According to r2SCAN+rVV10, Na2YInBr6 (R3) has an enthalpy of formation of -1.70 eV/atom.
At the r2SCAN level, YScPdAu (F-43m) shows an enthalpy of formation of -0.85 eV/atom.
According to r2SCAN+rVV10, NaSbBr<sub>2</sub>Cl<sub>4</sub> (P4<sub>2</sub>/m) has an enthalpy of formation of -1.11 eV/atom.
At the r2SCAN level, Ca<sub>2</sub>Pt<sub>2</sub>Zn (C2/c) shows an enthalpy of formation of -0.94 eV/atom.
At the r2SCAN level, Sc<sub>12</sub>MgFe<sub>6</sub> (Im-3) shows an enthalpy of formation of 0.04 eV/atom.
According to r2SCAN, SrLaIn2 (P21/m) has an enthalpy of formation of -0.60 eV/atom.
At the r2SCAN level, Fe<sub>3</sub>Pt (Pmmm) shows an enthalpy of formation of -0.18 eV/atom.
At the r2SCAN level, Pt5Sn (Cmmm) shows an enthalpy of formation of -0.23 eV/atom.